Computed values

compound & symmetry & system & functional & result \\
\hline
YbPt$_{2}$B & #180 & neutral Yb monovacancy, cell size N$_{atoms}$ = 36 & DFT-HSE06 & density of states within about 0.4 eV of the Fermi level 0.603 states/eV per atom \\
Ge$_{3}$Si & #156 & N substituting for Si (site 1 of 4), 1/12 substitution & DFT-PBEsol & substitution energy 1.68 eV \\